Calculated properties

Task: estimate the DFT (PBE) result for a neutral missing Al atom (VAl) in AlIn2P3 (No. 156) (24-atom supercell, referenced to the pure elements).
Answer: ΔEf 4.5 eV

Q: What does optB88-vdW give for a neutral Cu antisite on the In site (CuIn) in InCu2ScO4 (No. 164) (referenced to the elemental phases, 32 atoms per supercell, biaxial ε∥ = -1% in (0001)) (remark: doubtful: it includes the strain energy of another functional's geometry)?
A: The ΔEf is 2.4 eV.

Q: What does WC give for a neutral Zr vacancy in Zr3SiO8 (P-43m) (48-atom cell, from the pure elements) (remark: doubtful: it includes the strain energy of another functional's geometry)?
A: The ΔEf is 16.2 eV.

Q: What does r2SCAN meta-GGA give for a neutral As vacancy (site 2 of 2) in Al5P3As2 (Cm) (30-atom cell, from the pure elements) (remark: doubtful: it includes the strain energy of another functional's geometry)?
A: The ΔEf is 4.4 eV.

Q: What does PET-OMAD-S (machine-learned potential) give for a neutral Se antisite on the Mo site (SeMo) in MoTaS2Se2 (No. 156) (24-atom supercell, referenced to the pure elements) (remark: doubtful: it includes the strain energy of another functional's geometry)?
A: The ΔEf is 4.8 eV.

Q: What does PET-MAD-S 1.6 (machine-learned potential) give for a neutral Bi antisite on the Pt site (BiPt) in half-Heusler BiPtLu (No. 216) (24-atom supercell, referenced to the pure elements)?
A: The ΔEf is 5.0 eV.

Task: estimate the MACE-MPA-0 (machine-learned potential) result for a neutral In vacancy in InAl2P2As (Imm2) (30-atom cell, from the pure elements).
Answer: ΔEf 2.4 eV

Task: estimate the PET-OMat-S (machine-learned potential) result for a neutral missing Ca atom (VCa) (12-fold site) in Al2Ca3Ge2 (No. 71) (35-atom supercell, referenced to the pure elements).
Answer: ΔEf 2.6 eV

Task: estimate the SevenNet-0+D3(BJ) (machine-learned potential) result for a neutral missing O atom (VO) in rhombohedral AlBiO3 (40-atom supercell, referenced to the pure elements).
Answer: ΔEf 5.5 eV

Task: estimate the MACE-MPA-0 (machine-learned potential) result for a neutral Si antisite on the Ge site (SiGe) (site 5 of 5) in SiGe5N8 (No. 6) (28-atom supercell, referenced to the pure elements).
Answer: ΔEf -2.3 eV

Q: What does DFT (PBEsol) give for a neutral Ta antisite on the Si site (TaSi) (site 4 of 4) in TaSi2C3 (No. 156) (48-atom supercell, referenced to the pure elements)?
A: The ΔEf is 0.7 eV.

Task: estimate the rSCAN result for a neutral As antisite on the Ru site (AsRu) in marcasite-type RuAs2 (Ru-rich limit, 24-atom supercell) (remark: doubtful: it includes the strain energy of another functional's geometry).
Answer: ΔEf 5.0 eV

Task: estimate the PBE+D3(BJ) result for a neutral missing Ca atom (VCa) in CaSO4 (No. 31) (24-atom supercell, referenced to the pure elements) (remark: doubtful: it includes the strain energy of another functional's geometry).
Answer: ΔEf 11.0 eV

Q: What does DFT (PBE) give for a neutral missing N atom (VN) (site 5 of 6) in Al2GaN3 (No. 8) (36-atom supercell, referenced to the pure elements)?
A: The ΔEf is 4.1 eV.

Q: What does PBE+D3(BJ) give for a neutral Nb vacancy in NbSnS4 (P3m1) (24-atom cell, from the pure elements)?
A: The ΔEf is 4.7 eV.

Q: What does WC give for a neutral Mo vacancy in WMoSi4 (C2/m) (36-atom cell, from the pure elements) (remark: doubtful: it includes the strain energy of another functional's geometry)?
A: The ΔEf is 3.8 eV.

Task: estimate the BLYP+D3 result for a neutral missing O atom (VO) (site 8 of 8) in Al3InZn2O8 (No. 1) (28-atom supercell, referenced to the pure elements) (remark: doubtful: it includes the strain energy of another functional's geometry).
Answer: ΔEf 4.5 eV

Q: What does PET-MAD-S 1.6 (machine-learned potential) give for a neutral Sn interstitial in α-SnO (P4/nmm) (32-atom cell, Sn-rich) (remark: doubtful: it includes the strain energy of another functional's geometry)?
A: The ΔEf is 4.3 eV.

Task: estimate the DFT (PBE) result for a neutral Si antisite on the Ge site (SiGe) (next to 1 Ge and 3 Si) in Sn3Ge3Si4 (No. 8) (30-atom supercell, referenced to the pure elements) (remark: doubtful).
Answer: ΔEf 0.1 eV

Q: What does DFT (PBE) give for a neutral missing Ga atom (VGa) in AlGaAsSb (No. 160) (biaxial ε∥ = +0.8%, (0001) plane in the ordered lattice's basis, cell size 28 atoms, μi at pure-element values) (remark: doubtful)?
A: The ΔEf is 2.1 eV.

Q: What does r2SCAN+rVV10 give for a neutral missing Cs atom (VCs) in Cs2SiF6 (No. 225) (36-atom supercell, referenced to the pure elements)?
A: The ΔEf is 8.1 eV.

Q: What does DFT (PBE) give for neutral interstitial O (O_{i}) in MnB2 (No. 191) (Mn-rich limit, 24-atom supercell) (remark: doubtful: it includes the strain energy of another functional's geometry)?
A: The ΔEf is 4.4 eV.

Task: estimate the WC result for a neutral missing O atom (VO) (next to 3 Sn) in Sn3SiO8 (No. 148) (24-atom supercell, referenced to the pure elements) (remark: doubtful: it includes the strain energy of another functional's geometry).
Answer: ΔEf 3.4 eV

Task: estimate the SevenNet-0+D3(BJ) (machine-learned potential) result for a neutral missing As atom (VAs) in InAs (In-rich limit, 32-atom supercell).
Answer: ΔEf 1.0 eV

Q: What does DFT-LDA give for a neutral missing Ni atom (VNi) (13-fold site) in NiPtSi (No. 156) (24-atom supercell, referenced to the pure elements) (remark: doubtful: it includes the strain energy of another functional's geometry)?
A: The ΔEf is 1.1 eV.

Q: What does SevenNet-0 (machine-learned potential) give for a neutral missing Bi atom (VBi) (next to 2 Se and 4 Te) in Bi2Sb2Te5Se (No. 1) (30-atom supercell, referenced to the pure elements)?
A: The ΔEf is 1.3 eV.

Task: estimate the PET-OMat-S (machine-learned potential) result for a neutral Zn antisite on the S site (ZnS) in Zn2SSe (No. 115) (32-atom supercell, referenced to the pure elements).
Answer: ΔEf 4.2 eV

Q: What does rev-vdW-DF2 give for a neutral missing Se atom (VSe) (site 1 of 4) in Mo3WSe8 (No. 25) (24-atom supercell, referenced to the pure elements)?
A: The ΔEf is 3.0 eV.

Task: estimate the r2SCAN meta-GGA result for a neutral Si antisite on the Ge site (SiGe) in zinc blende SiGe (Ge-rich limit, 54-atom supercell) (remark: doubtful: it includes the strain energy of another functional's geometry).
Answer: ΔEf 0.0 eV

Task: estimate the MACE-MPA-0 (machine-learned potential) result for a neutral missing O atom (VO) (next to 6 Sr) in CaSr2O3 (No. 164) (in-plane biaxial strain of -2.4%, (0001) orientation (pseudocubic {111}), 24-atom simulation cell, elemental phases as reference).
Answer: ΔEf 6.5 eV

Task: estimate the MACE-MPA-0+D3(BJ) (machine-learned potential) result for a neutral missing Os atom (VOs) in Al2Os (No. 139) (biaxially strained by -1.6% in the (001) plane, supercell of 27 atoms, osmium-rich).
Answer: ΔEf 2.9 eV

Task: estimate the MACE-MPA-0 (machine-learned potential) result for a neutral Ti-on-Zr antisite (site 1 of 2) in HfZr2TiO8 (Cmm2) (24-atom cell, from the pure elements).
Answer: ΔEf 1.1 eV